Calculated properties

Compound  Case  Functional  Remark  Result
bare AlN(10-10) surface  Hf atom (in C6H18HfN3; bonded to 3 N, and to 2 N of the surface) of the adsorbed product of the step Hf(NMe2)4 → Hf(NMe2)3* + NMe2*, coverage 1.08 per nm²  PBEsol ΔSCF on r²SCAN+rVV10 geometries  not checked against measurements; the product may have lower forms; less sure for a transition metal in a compound  Hf 4f7/2 binding energy shift relative to Hf bonded to 4 N in gas-phase Hf(NMe2)4 0.87 eV
bare monoclinic HfO2(001)  surface Hf atom (bonded to 5 O, and to O of the adsorbate; 0.9 Å below the adsorbate-free surface's top heavy atom; one of 2 alike) beside reacted EtOH (split into C2H5O (on Hf) and H (on O)), coverage 0.95 per nm²  r²SCAN ΔSCF on r²SCAN+rVV10 geometries  its lab check passed, but had no case like this; the surface is metastable, as it has a lower form; other products may be lower; less sure for a transition metal in a compound  Hf 4f7/2 core-level shift with respect to the substrate line 0.04 eV; Hf 4f7/2 core-level shift excluding final-state screening, relative to the same line of the substrate -0.10 eV; ΔBE_final(Hf 4f7/2) vs. substrate peak 0.14 eV
wurtzite (B4) ZnO with a bare (10-10) surface  Hf atom (in Cl3Hf; bonded to 3 Cl, and to 2 O of the surface) of the adsorbed product of the step HfCl4 → HfCl3* + Cl*, coverage 0.75 per nm²  HSE06 ΔSCF on r²SCAN+rVV10 geometries  not checked against measurements; the product may have lower forms; less sure, as electrons probably drifted into a level that the hole pulls down; less sure for a transition metal in a compound  hafnium 4f7/2 core-electron binding energy shift (ΔCEBE) from Hf bonded to 4 Cl in gaseous HfCl4 -1.55 eV
β-Si3N4(0001) with 6.0 NH2 and 6.0 NH per nm²  Hf atom (in Br3Hf; bonded to 3 Br, and to 4 N of the surface) of the adsorbed product of the step N-H* + HfBr4 → N-HfBr3* + HBr, coverage 0.67 per nm²  HSE06 ΔSCF on r²SCAN+rVV10 geometries  not checked against measurements; the product may have lower forms; less sure, as electrons probably drifted into a level that the hole pulls down; less sure for a transition metal in a compound  hafnium 4f7/2 core-electron binding energy shift (ΔCEBE) from Hf bonded to 4 Br in gaseous HfBr4 -3.62 eV